First-principles data

At the AM05 level, CsRb3H4Se4 in P1 shows a ΔE_mix vs. P1̄ CsHSe and P1̄ RbHSe of 3.449 meV atom⁻¹.